According to r2SCAN+rVV10, TaO2F (space group P4/mmm, No. 123) has a crystallographic density Dx of 6.41 g/cm^3, an E_compound − E_competing phases of 131 meV atom⁻¹ and a cohesive energy per atom of 6.86 eV/atom.

According to r2SCAN meta-GGA, NaBaSc(BO3)2 (space group R-3, No. 148) has a crystallographic density Dx of 3.90 g/cm^3, an E_compound − E_competing phases of -22 meV atom⁻¹ and a cohesive energy per atom of 6.34 eV/atom.

According to r2SCAN meta-GGA, MgWO4·2H2O (space group P21/c, No. 14) has a crystallographic density Dx of 3.71 g/cm^3, an E_compound − E_competing phases of 19 meV atom⁻¹ and a cohesive energy per atom of 4.84 eV/atom.

At the r2SCAN meta-GGA level, ordered RhGe0.5Si0.5 (space group P21/m, No. 11) shows a crystallographic density Dx of 8.86 g/cm^3, an E_compound − E_competing phases of 6 meV atom⁻¹, a cohesive energy per atom of 5.56 eV/atom and an electronic density of states at the Fermi level N(EF) of 0.41 per eV per atom.

At the r2SCAN meta-GGA level, AcNi (space group Cmcm) shows a crystallographic density Dx of 9.05 g/cm^3, an E_compound − E_competing phases of 38 meV atom⁻¹, a cohesive energy per atom of 4.28 eV/atom and an electronic density of states at the Fermi level N(EF) of 0.82 per eV per atom.

According to r2SCAN meta-GGA, Ca2H2S3 (space group R-3m, No. 166) has a crystallographic density Dx of 2.09 g/cm^3.

According to r2SCAN+rVV10, Ir4Cd2B3 (space group Amm2, No. 38) has a crystallographic density Dx of 14.38 g/cm^3, an E_compound − E_competing phases of 24 meV atom⁻¹, a cohesive energy per atom of 5.99 eV/atom and an electronic density of states at the Fermi level N(EF) of 0.24 per eV per atom.

At the r2SCAN meta-GGA level, LaAlSi (space group I41md, No. 109) shows a crystallographic density Dx of 4.68 g/cm^3, an E_compound − E_competing phases of -56 meV atom⁻¹, a cohesive energy per atom of 4.81 eV/atom and an electronic density of states at the Fermi level N(EF) of 0.11 per eV per atom.

At the DFT-LDA level, Mg4Ir2Pt (space group I4/mmm) shows a crystallographic density Dx of 10.69 g/cm^3 and an electronic density of states at the Fermi level N(EF) of 0.32 per eV per atom.

At the r2SCAN meta-GGA level, Na6ZnS4 (space group P63mc, No. 186) shows a crystallographic density Dx of 2.34 g/cm^3, an E_compound − E_competing phases of -19 meV atom⁻¹ and a cohesive energy per atom of 3.04 eV/atom.

According to GGA-PBE, hcp Y has a crystallographic density Dx of 4.49 g/cm^3, an E_compound − E_competing phases of 0 meV atom⁻¹, a cohesive energy per atom of 4.19 eV/atom and an electronic density of states at the Fermi level N(EF) of 1.93 per eV per atom. Experiment gives it a density of 4.48 g/cm³ (hcp, 293 K) and a cohesive energy of 424.7 kJ/mol (sublimation enthalpy at 298 K).

According to r2SCAN meta-GGA, ZrTi2Si (space group I-4, No. 82) has a crystallographic density Dx of 4.99 g/cm^3, an E_compound − E_competing phases of 135 meV atom⁻¹, a cohesive energy per atom of 5.43 eV/atom and an electronic density of states at the Fermi level N(EF) of 0.91 per eV per atom.

At the r2SCAN meta-GGA level, O3-NaScO2 shows a crystallographic density Dx of 3.58 g/cm^3, an E_compound − E_competing phases of -197 meV atom⁻¹ and a cohesive energy per atom of 5.81 eV/atom.

At the GGA-PBE level, 1T-CoS2 shows a crystallographic density Dx of 4.41 g/cm^3, an E_compound − E_competing phases of 82 meV atom⁻¹, a cohesive energy per atom of 4.01 eV/atom and an electronic density of states at the Fermi level N(EF) of 0.89 per eV per atom. In experiments on CoS2 (cattierite, Pa-3), the density is 4.8213 g/cm³ (X-ray density).

At the r2SCAN meta-GGA level, CaPtH6 (space group R-3m, No. 166) shows a crystallographic density Dx of 5.38 g/cm^3 and a cohesive energy per atom of 3.18 eV/atom.

According to r2SCAN meta-GGA, YCo3 (space group R-3m, No. 166) has a crystallographic density Dx of 7.51 g/cm^3, a cohesive energy per atom of 4.66 eV/atom and an electronic density of states at the Fermi level N(EF) of 0.88 per eV per atom.

According to r2SCAN meta-GGA, BaCu2Ga (space group R-3m, No. 166) has a crystallographic density Dx of 6.17 g/cm^3, an E_compound − E_competing phases of 5 meV atom⁻¹, a cohesive energy per atom of 3.42 eV/atom and an electronic density of states at the Fermi level N(EF) of 0.45 per eV per atom.

According to r2SCAN meta-GGA, Ba(OH)Br (space group Pnma, No. 62) has a crystallographic density Dx of 4.43 g/cm^3, an E_compound − E_competing phases of -47 meV atom⁻¹ and a cohesive energy per atom of 4.35 eV/atom.

According to rev-vdW-DF2, 2H-SnS2 has a crystallographic density Dx of 4.38 g/cm^3 and an E_compound − E_competing phases of -35 meV atom⁻¹. Measurements on it find a density of 4.5 g/cm³ (hexagonal).

According to r2SCAN meta-GGA, CeCo2Ge2 (space group I4/mmm) has a crystallographic density Dx of 8.10 g/cm^3, an E_compound − E_competing phases of -33 meV atom⁻¹, a cohesive energy per atom of 4.78 eV/atom and an electronic density of states at the Fermi level N(EF) of 0.78 per eV per atom.

According to r2SCAN meta-GGA, MgRh2Sn (space group Fm-3m) has a crystallographic density Dx of 9.34 g/cm^3, a cohesive energy per atom of 4.63 eV/atom and an electronic density of states at the Fermi level N(EF) of 0.403 per eV per atom.

According to r2SCAN+rVV10, half-Heusler YPdBi (space group F-43m) has a crystallographic density Dx of 9.11 g/cm^3, an E_compound − E_competing phases of -137 meV atom⁻¹ and a cohesive energy per atom of 4.83 eV/atom.

At the r2SCAN meta-GGA level, MgScAlO4 (space group P2/m) shows a crystallographic density Dx of 3.54 g/cm^3, an E_compound − E_competing phases of 35 meV atom⁻¹ and a cohesive energy per atom of 6.35 eV/atom.

According to r2SCAN+rVV10, Cs2HfI6 (space group Fm-3m) has a crystallographic density Dx of 5.16 g/cm^3, an E_compound − E_competing phases of -69 meV atom⁻¹ and a cohesive energy per atom of 3.34 eV/atom.